[DFT-r2SCAN] orthorhombic CaYNiS3 (space group Cmcm): energy of formation = -1.83 eV per atom
[DFT-r2SCAN] LaC8 (space group P6/mmm): energy of formation = -0.08 eV per atom
[DFT-r2SCAN] monoclinic Sc3Rh2Ge4 (space group C2/m): energy of formation = -0.86 eV per atom
[DFT-r2SCAN] Ag3PtF8 (space group C222): energy of formation = -1.36 eV per atom